Simulation summary

1. carbon segregated at the Rh(111)∥N-terminated wz-AlN(000-1) coincidence interface, one solute atom per 0.75 nm², matched at 4:3 surface cells, rotated by 30°, AlN strained by -0.1% and -0.1%: r²SCAN (remark: not checked against measurements; an idealized interface, with no sites tried inside the AlN) free-surface segregation energy from an interstitial site in bulk Rh (negative if bound) (solute on the Rh fracture surface) -0.75 eV
2. reaction MnCl(g) → Mn(g) + Cl(g): B2GP-PLYP-D3(BJ)//ωB97X-D3(BJ) (remark: not checked against measurements) bond dissociation energy at 0 K 3.41 eV
3. C (carbon) (Fd-3m), in biaxial tension in (110), equal strains in the plane, free along its normal: HSE06 on r2SCAN geometries (remark: not checked against measurements) ideal biaxial strength (estimated at r2SCAN's peak strain) 101.8 GPa
4. non-crystalline InGaZnO4, O atom (bonded to 2 In and 1 Ga; to 2 In, 1 Ga and 1 Zn without the defect; 2.77 Å from the defect) at interstitial H (charge +1; as a hydroxyl; nearest metals Ga at 2.5 Å, In at 2.6 Å, In at 2.7 Å, In at 2.9 Å and Ga at 2.9 Å): r²SCAN (remark: such values missed their lab check; a learned potential made the glass; includes a lasting rearrangement of the glass) quadrupole coupling C_Q of ¹⁷O 4.42 MHz, field-gradient asymmetry η 0.22
5. the aqueous cleavage of the Si-O bond of Si(OH)3-OH by F⁻ with NH4⁺, 3 further explicit waters, etchant at 1 mol/L, its parts already together, associative path: ωB97M-V/SMD//B3LYP-D4 (remark: this method missed its lab check) Gibbs energy barrier at 25 °C (largest rise from the reactants or any minimum reached first) 50.7 kJ/mol, log10 of the Eyring rate per bond in s⁻¹ (25 °C, 1 mol/L of preassociated etchant) 3.9
6. the gas-phase dissociative electron attachment e⁻ + MgHCl → MgH + Cl⁻: CCSD(T)//ωB97X-D3(BJ) (remark: not checked against measurements) thermochemical threshold energy at 0 K 1.37 eV
7. TiAl3 (titanium trialuminide) (I4/mmm), Zr-for-Al substitution, the lowest of the inequivalent sites, rich limits set by the pure elements or spontaneous vacancies, ignoring other compounds: RPBE on r2SCAN geometries (remark: not checked against measurements) solution energy (Ti-rich, Zr from bulk Zr) -0.06 eV, solution energy (Al-rich, Zr from bulk Zr) 0.46 eV
8. amorphous SiO2 with 4.1 OH per nm², HfCl4 adsorbed on a full inhibitor layer of acetic acid (bound by AcOH + OH* → C2H3O2* + H2O; 3.4 per nm²), less one molecule per cell,, 1.45 nm² cell: r2SCAN+rVV10 (remark: one patch of a glass that a learned potential made; the slab has a lower form) shortest distance from the molecule's Hf to an inhibitor's O 2.29 Å, height of the precursor's Hf above the undisturbed layer's top heavy atom -0.5 Å, net Bader charge of the adsorbed molecule -0.04 e
9. CCCC adsorbed on Al/Co-terminated CoAl(110): rev-vdW-DF2 shortest bond from adsorbate C to surface Co 1.86 Å, shortest bond from adsorbate C to surface Al 2.09 Å, longest C-C bond length within the adsorbate 1.40 Å
10. amorphous phase of In-Ga-Zn-O with 2:1:2 cation stoichiometry, In atom (bonded to 5 O; to 6 O without the defect; 2.45 Å from the defect) at an O vacancy (charge 0; the missing O was bonded to 2 In and 2 Zn; nearest metals Zn at 1.8 Å, In at 1.9 Å, Zn at 2.2 Å, In at 2.5 Å and In at 2.9 Å): HSE06 on r2SCAN geometries (remark: such values missed their lab check, which had only other elements; a learned potential made the glass; it may ionize in a larger cell) quadrupole coupling C_Q of ¹¹⁵In 287 MHz
11. perovskite (SrTiO3)_8 containing 1 Ti-site Sc and 1 O-site F, lowest arrangement found, stress-free, space group Cm: DD-PBE0 on r2SCAN+rVV10 geometries (remark: not checked against measurements) theoretical band gap 3.52 eV
12. α-alumina (R-3c), interstitial Ta atom, in the growth that favours it most, with chemical potentials relative to the elements of 0 eV for Ta: r2SCAN with HSE06 band edges (remark: a lower state may be missing; the guest may have taken a host atom's site; an unsure finite-size correction; not checked against measurements) formation energy with Fermi level at valence band top (charge +4) -8.15 eV, formation energy with Fermi level in mid gap 8.07 eV
13. amorphous Ga2O3, H atom (neighbours Ga at 1.68 Å (which has 4 O), Ga at 2.00 Å (4 O); nearest O at 2.48 and 2.52 Å) at an O vacancy holding one H (charge 0; as H on metal; the missing O was bonded to 3 Ga; nearest metals Ga at 1.8 Å, Ga at 2.0 Å, Ga at 2.6 Å, Ga at 2.7 Å and Ga at 3.0 Å): LAK on r2SCAN geometries (remark: not checked against measurements; a learned potential made the glass; it may ionize in a larger cell; this form is never the stable one in HSE06) isotropic ¹H hyperfine coupling 10.9 MHz, principal ¹H hyperfine value (smallest in size) 9.2 MHz, principal ¹H hyperfine value (middle in size) 10.2 MHz, principal ¹H hyperfine value (largest in size) 13.3 MHz
14. clean Mo(110), reaction W(CO)5* → W(CO)4* + CO* (further dissociation; following W(CO)6 → W(CO)5* + CO*; the grafted W is bonded to four Mo of the surface), 1.12 nm² cell: RPBE//r2SCAN+rVV10 (remark: not checked against measurements; the initial surface has a lower form) reaction energy 0.38 eV, reaction energy (to the product, at the best site found) 0.22 eV
15. Si DB backed by three O atoms near the Si(110)/SiO2 interface, 4.3 Å into the amorphous SiO2 from interface 2, total charge 0, reaction: Si• + H2 → Si-H + H: LC-ωPBE (remark: one path at one site in one model; the same calculation in HSE06 missed its lab check) energy of the transition state relative to the neutral dangling bond alone and H2 in the gas 0.66 eV, reaction energy from separated reactants to separated products 0.25 eV
16. layered hexagonal AlN alloyed with B (16.7% of the cation sublattice), flat layers imposed, clamped to the wurtzite phase's (0001) plane at -1% biaxial strain, one quasi-random Al40B8N48 cell: HSE06 on r2SCAN+rVV10 geometries (remark: not checked against measurements) highest filled level relative to the wurtzite film's (aligned at the anions) 1.01 eV, lowest empty level relative to the wurtzite film's (aligned at the anions) -0.43 eV
17. neutral O atom interacting with a neutral Ir atom in vacuum, lowest electronic state found, head-on collision, by centre-of-mass energy: scalar-relativistic r2SCAN (remark: not checked against measurements; lacks spin-orbit coupling, which matters here) distance of closest approach (at 1 eV) 1.326 Å, distance of closest approach (at 3 eV) 1.290 Å, distance of closest approach (at 10 eV) 1.204 Å, distance of closest approach (at 30 eV) 1.068 Å, distance of closest approach (at 100 eV) 0.871 Å
18. T-phase (P4mm) BaTiO3 (001) layer between two grounded Cr (001) contacts, 17 cation planes thick, ending in BaO, bcc Cr strained to fit the film, abrupt single-domain model, polarity named as it started: LDA on r2SCAN+rVV10 geometries (remark: the same calculation in HSE06 missed its lab check; the film lost most of its polarization as it relaxed; carriers spilled into the film in r2SCAN+rVV10, so barriers and fields reflect a pinned band edge, not the interface; rough, as the potential in the film isn't linear) electron barrier (interface that the polarization points away from) -0.49 eV, electron barrier (interface that the polarization points toward) -0.49 eV, hole barrier (interface that the polarization points away from) 2.19 eV, hole barrier (interface that the polarization points toward) 2.20 eV
19. β-silicon nitride, As-for-Si substitution, charge -1, atom: As with 3 N at 1.86 to 1.90 Å, part of the defect: HSE06 ΔSCF on r2SCAN geometries (remark: such values missed their lab check) core-level As 3d binding-energy shift (relative to As on Si's site at charge +1) -2.69 eV
20. Ru(CO) adsorbed on Ru(0001) already carrying 7.9 CO adsorbates per square nanometre, 1.02 nm² cell: rev-vdW-DF2 (remark: an adsorbed state may be short-lived) net Bader charge on the adsorbate -0.09 e, work function change on adsorption 0.02 eV, highest harmonic wavenumber of the adsorbate 1800 cm-1
21. initially bare Si0.5Ge0.5(100), with buckled dimers (p(2×2)), after adsorbing 4.9 F per nm², 1.23 nm² cell: HSE06//r2SCAN+rVV10 (remark: a rebuilt layer, which a real surface needn't reach; one random arrangement of the alloy; r2SCAN+rVV10 missed its lab check on level shifts) shift of the vacuum level from the unmodified surface (against the potential deep in the slab) 0.80 eV
22. fluorine-terminated m-ZrO2(-111) with a F surface density of 18.0 nm⁻², reaction Zr* + F* + Si(CH3)3(OCH3)(g) → Zr(OCH3)* + SiF(CH3)3(g) at a top Zr atom (originally bonded to already come out onto the surface, 6.4 Å from its site, and has 6 F), in a rebuilt form of the surface, 1.33 nm² cell: rev-vdW-DF2//r2SCAN+rVV10 (remark: not checked against measurements; includes a rearrangement of the surface; the surface has many rebuilt forms, and lower ones may exist; the surface is metastable, as it has a lower form) reaction energy of the ligand's uptake -0.04 eV
23. Si3Ge (P-4m2) with Bi on 2.08% of the Ge sites (2.5×10²⁰ cm⁻³), ordered alloy, periodic array of neutral dopants, at the undoped r2SCAN lattice, no spin-orbit coupling: TASK on r2SCAN geometries (remark: the same calculation in HSE06 missed its lab check) theoretical change in the band gap (undoped host with as many electrons in jellium) -0.010 eV
24. reaction of the OH⁻ anion with Ge(OH)3–OGe(OH)3 (model compound for GeO2) that cleaves the Ge–O linkage in water, 3 further explicit waters, etchant at 1 mol/L, associative path: ωB97M-V/C-PCM//B3LYP-D4 (remark: this method missed its lab check; the change with temperature is unreliable) log10 of the Eyring rate per bond in s⁻¹ (80 °C, 1 mol/L of etchant) 6.6